Q: What does r²SCAN+rVV10 give for an O atom (in C2H7O3Sn; bonded to C and Sn, and to Zn of the surface) of the adsorbed product of the step O-Sn(OMe)3* + H2O → O-Sn(OH)(OMe)2* + MeOH (earlier: Sn(OMe)4 monomer binds at O-H and loses OMe as MeOH) on hydroxylated wurtzite ZnO(0001) surface with 5.6 OH per nm² in bridge sites (coverage 0.92 per nm²) (remark: the slab has an unscreened polarization field; the product may have lower forms)?
A: The bond length O-C is 1.41 Å, the bond length O-Sn is 2.08 Å, the bond length O-Zn (to the surface) is 2.01 Å and the height above the adsorbate-free surface's top heavy atom is 0.7 Å.

Q: What does r²SCAN+rVV10 give for an O atom (in C4H10AlO; bonded to C and Al, and to Ti of the surface) of the adsorbed product of the step AlMe2(OiPr) → AlMe(OiPr)* + Me* on bare (100) face of TiN (coverage 0.86 per nm²) (remark: the program warned about the relaxation's electronic state; the product may have lower forms)?
A: The bond length O-C is 1.42 Å, the bond length O-Al is 1.73 Å, the bond length O-Ti (to the surface) is 2.24 Å and the height above the adsorbate-free surface's top heavy atom is 2.1 Å.